First-principles data

formula & case & theory & remark & result \\
\hline
indium zinc oxide (amorphous, 1 In per 3 Zn) & O atom (bonded to 2 In and 2 Zn; 2.77 Å from the defect) at an O vacancy (charge +2; the missing O was bonded to 1 In and 4 Zn; nearest metals Zn at 2.0 Å, Zn at 2.1 Å, Zn at 2.3 Å, In at 2.4 Å and Zn at 3.0 Å) & LAK on r²SCAN geometries & such values missed their lab check; a learned potential made the glass; includes a lasting rearrangement of the glass & C_Q (e²qQ/h) of ¹⁷O 2.69 MHz \\
amorphous Ga-Zn oxide (Ga:Zn = 2:1) & Ga atom (with a share of the trapped electrons; neighbours O at 1.91, 1.93 and 1.94 Å; nearest metal Zn at 2.37 Å; 4.08 Å from the defect) at an O vacancy holding one H (charge -1; as H on metal; the missing O was bonded to 2 Ga and 2 Zn; nearest metals Ga at 1.6 Å, Ga at 2.1 Å, Zn at 2.4 Å, Zn at 3.3 Å and Zn at 3.4 Å) & r²SCAN ΔSCF & not checked against measurements; a learned potential made the glass; metals trap two of the electrons; includes a lasting rearrangement of the glass; without the cell's charged background, about 0.2 eV higher per unit of positive charge & Ga 2p core-level shift (CLS) from the mean Ga binding energy in the pristine film -1.02 eV \\